Compound  Space group  System  Functional  Remark  Result  observed
double perovskite Ba2CoMoO6  -  W_Mo defect, 1/4 substitution  r2SCAN meta-GGA  doubtful: the cells may differ in a second way, such as a distortion that only some of them made, so their differences needn't come from the stated change  lattice constant a 8.073 Å; mean distance from the doped site to its 6 nearest neighbours 1.929 Å; change in volume per atom 0.612 %  -
W2S3Te  -  V substituting for W (next to 5 S and 1 Te) in a sheet, 1 in 12  r2SCAN meta-GGA  -  lattice constant a 3.281 Å; lattice constant b 5.646 Å; height between the outermost atoms 3.490 Å; mean distance from the doped site to its 6 nearest neighbours 2.437 Å; change in area per atom 0.559 %  -
MgCd3S2Se2  Fmm2  Cl_S defect, 1/8 substitution  r2SCAN meta-GGA  -  lattice constant a 8.490 Å; lattice constant b 8.504 Å; lattice constant c 11.92 Å; mean distance from the doped site to its 4 nearest neighbours 2.775 Å; change in volume per atom 2.033 %  -
SrPt2As2  P2_1/c  -  r2SCAN meta-GGA  -  lattice constant a 9.874 Å; lattice constant b 4.533 Å; lattice constant c 8.961 Å; density 10.39 g/cm³; mean distance to the nearest neighbour 2.634 Å; β of the conventional cell 90.50 °  -
MgCd2ZnSe4  Pm  -  r2SCAN meta-GGA  -  lattice constant a 6.911 Å; lattice constant b 4.213 Å; lattice constant c 7.320 Å  -
Bi2Sb2SeTe5  C2/m  Mn_Bi defect, 1/6 substitution  r2SCAN+D3(BJ)  -  lattice constant a 7.372 Å; lattice constant b 4.252 Å; lattice constant c 20.54 Å; mean distance from the doped site to its 6 nearest neighbours 2.816 Å; change in volume per atom -2.812 %  -
Ta5Cr  C2/m  -  r2SCAN meta-GGA  -  lattice constant a 10.29 Å; lattice constant b 3.199 Å; lattice constant c 6.536 Å; density 15.54 g/cm³; mean distance to the nearest neighbour 2.726 Å; β of the conventional cell 108.2 °  -
TaMo3Se8  Imm2  Nb substituting for Mo (site 2 of 2), 1 in 6  r2SCAN+D3(BJ)  -  lattice constant a 3.365 Å; lattice constant b 25.63 Å; lattice constant c 5.833 Å; mean distance from the doped site to its 6 nearest neighbours 2.569 Å; change in volume per atom 0.740 %  -
WAl5  P6322  La substituting for W, 25% La  r2SCAN meta-GGA  -  lattice constant a 4.904 Å; lattice constant c 9.680 Å; mean distance from the doped site to its 12 nearest neighbours 3.240 Å; change in volume per atom 11.21 %  -
Ba4SiBr4  P-1  -  HSE06 hybrid DFT  -  lattice constant a 4.833 Å; lattice constant b 8.490 Å; lattice constant c 10.62 Å; density 3.742 g/cm³; mean distance to the nearest neighbour 3.266 Å; mean distance from Si to its 6 nearest neighbours 3.237 Å  -
ScAg2ZnF7  Imm2  -  r2SCAN meta-GGA  -  lattice constant a 7.445 Å; lattice constant b 10.61 Å; lattice constant c 7.789 Å  -
PbBiO2F  P2_1/m  -  DFT (PBEsol)  -  lattice constant a 6.565 Å; lattice constant b 3.840 Å; lattice constant c 7.685 Å  -
RuIrCuAl  P4mm  Pd_Cu defect, 1/8 substitution  r2SCAN meta-GGA  -  lattice constant a 2.753 Å; lattice constant c 7.097 Å; mean distance from the doped site to its 13 nearest neighbours 2.747 Å; change in volume per atom 2.723 %  -
CsAgPSe3  P2_1/c  Sb_P defect, 1/4 substitution  r2SCAN meta-GGA  -  lattice constant a 6.894 Å; lattice constant b 12.82 Å; lattice constant c 10.47 Å; mean distance from the doped site to its 4 nearest neighbours 2.507 Å; change in volume per atom 3.103 %  -
TiHf2TaSe8  C2/m  Sb substituting for Se (next to 1 Hf and 2 Ta), 1 in 24  r2SCAN+D3(BJ)  -  lattice constant a 13.92 Å; lattice constant b 3.636 Å; lattice constant c 12.63 Å; mean distance from the doped site to its 3 nearest neighbours 2.811 Å; change in volume per atom 0.702 %  -
Ba5Au2Bi  Fmmm  Rb substituting for Ba (14-fold site), 1 in 20  DFT (PBEsol)  -  lattice constant a 12.48 Å; lattice constant b 12.47 Å; lattice constant c 15.42 Å; mean distance from the doped site to its 14 nearest neighbours 3.810 Å; change in volume per atom 0.867 %  -
FeCo4Cu3  Pmmm  -  DFT (PBEsol)  -  lattice constant a 3.494 Å; lattice constant b 3.578 Å; lattice constant c 6.945 Å; density 9.221 g/cm³; mean distance to the nearest neighbour 2.459 Å; mean distance from Fe to its 12 nearest neighbours 2.484 Å  -
stannite-type Cu2HgSnTe4  -  Ni_Sn defect, 1/4 substitution  r2SCAN meta-GGA  -  lattice constant a 6.193 Å; lattice constant c 12.25 Å; mean distance from the doped site to its 4 nearest neighbours 2.501 Å  -
rhombohedral LaCuO3  -  Hf_Cu defect, 1/8 substitution  r2SCAN meta-GGA  -  lattice constant a 5.543 Å; lattice constant c 13.33 Å; mean distance from the doped site to its 6 nearest neighbours 2.039 Å; change in volume per atom 3.281 %  -
Hf3N2  R-3c  -  r2SCAN meta-GGA  -  lattice constant a 5.553 Å; lattice constant c 15.42 Å; density 13.64 g/cm³; mean distance to the nearest neighbour 2.230 Å; shortest distance between two atoms 2.230 Å  -
Cu2ZnGeSe4  Fmm2  -  r2SCAN meta-GGA  -  lattice constant a 7.890 Å; lattice constant b 7.899 Å; lattice constant c 11.19 Å; density 5.535 g/cm³; mean distance to the nearest neighbour 2.406 Å; mean distance from Ge to its 4 nearest neighbours 2.412 Å  Cu2ZnGeSe4 (stannite, I-42m): density = 5.549 g/cm³ (300 K, X-ray)
Sc2FeCo3  R-3m  Au_Fe defect, 1/4 substitution  r2SCAN meta-GGA  -  lattice constant a 4.935 Å; lattice constant c 12.14 Å; mean distance from the doped site to its 6 nearest neighbours 2.578 Å; change in volume per atom 2.400 %  -
CaAl2SiO6  Cc  Ge_Al defect (4-fold site), 1/8 substitution  HSE06 hybrid DFT  -  lattice constant a 9.766 Å; lattice constant b 8.656 Å; lattice constant c 5.265 Å; mean distance from the doped site to its 4 nearest neighbours 1.850 Å; change in volume per atom 1.631 %  -
Ti3Ir2Zn3  P-62m  -  r2SCAN meta-GGA  -  lattice constant a 6.994 Å; lattice constant c 2.952 Å  -